Compound, System, Theory, Remark, Result
amorphous InGaZnO4 with 6.9 OH per nm², "Zn atom (bonded to 2 O of the surface) of the adsorbed product of the step O-H* + O-ZnEt* → (O)2Zn* + C2H6 (earlier: ZnEt2 binds at O-H and loses Et as C2H6), coverage 0.86 per nm²", HSE06 ΔSCF on r²SCAN+rVV10 geometries, "its lab check passed, but had no case like this; one small patch, and a learned potential made the glass; the surface is metastable, as it has a lower form; the product may have lower forms", core-level Zn 2p3/2 binding-energy shift (relative to the substrate's own line) 1.87 eV
hydroxyl-terminated wurtzite ZnO(0001) with bridging OH at a surface density of 5.6 nm⁻², "surface Zn atom (bonded to 4 O; 1.2 Å below the adsorbate-free surface's top heavy atom; one of 4 alike) beside reacted SiMe3Cl (split into C3H9Si (on O) and Cl (on Zn)), adsorbate coverage of 0.92 per nm²", r²SCAN ΔSCF on r²SCAN+rVV10 geometries, "its lab check passed, but had no case like this; the slab has an unscreened polarization field; the slab's own field lowers the top's lines by roughly 0.2 eV against the substrate's; other products may be lower", core-level Zn 2p3/2 binding-energy shift (relative to the substrate's own line) 0.43 eV; initial-state part of the Zn 2p3/2 shift (relative to the substrate's own line) 0.14 eV